## Ca₄HfGe₃O₁₂ (P-1, no. 2)
r2SCAN results
volume: 11.0 Å3/atom

## Ba₂PdGe (R3m, no. 160)
r2SCAN+rVV10 results
E_f: -0.65 eV per atom

## ScGaAlN3 (I4mm)
PET-OMAD-S (machine-learned potential) results
remark: without LO-TO splitting
ω_max(Γ): 702 cm⁻¹

## InNiSn (P4₂/mmc, no. 131)
HSE06 results
remark: without LO-TO splitting
ω_max(Γ): 198 cm⁻¹

## HgZn₅Se₆ (C222, no. 21)
LDA results
remark: doubtful: it includes the strain energy of another functional's geometry
E_f: -0.57 eV per atom

## WCo₂Cu (I4/mmm, no. 139)
HSE06 results
remark: doubtful: a missing or small moment may come from starting with too little spin, or none
lowest optical-branch frequency at the BZ center (negative for an imaginary mode): 145.0 cm⁻¹

## HfZrTiSe₆ (P312, no. 149)
vdW-DF-C09 results
maximum phonon frequency at Γ (simulation cell): 258.2 cm⁻¹
HfTi₂Se₆–HfZr₂Se₆ mixing energy (P-31m endmembers as reference): 6.794 meV per atom

## CuAu₂Ag₆Sn₃ (C2/m, no. 12)
PET-OMAD-S (machine-learned potential) results
E_f: -0.03 eV per atom